formula, space group, case, functional, remark, surface formation energy [J m-2]
(13-3)-oriented CuGe2As3 surface, Cc, -, r2SCAN+rVV10, -, 0.87
La2Ni16Ga intermetallic, R3m, (0001) surface, DFT (r2SCAN), -, 1.87
(132)-oriented In5P3S3 surface, Pmm2, -, r2SCAN+rVV10, -, 0.73
magnesium zirconium oxide (MgZrO3), R3c, (10-14) surface, DFT (r2SCAN), -, 1.75
BaMg5Sn2 intermetallic, Immm, (110) surface, DFT (r2SCAN), -, 0.65
radium copper oxide (RaCu2O2), I41/amd, (103) surface, DFT (r2SCAN), -, 0.66
barium copper sulfide (BaCu2S2), I41/amd, (001) surface, DFT (r2SCAN), may be polar, 0.92
TiW7 intermetallic, P4/mmm, (001) surface, DFT (r2SCAN), -, 4.02